DFT results

tetragonal AuPt₂Sn (space group P4/mmm, no. 123) / DFT-r2SCAN / formation energy: -0.20 eV/atom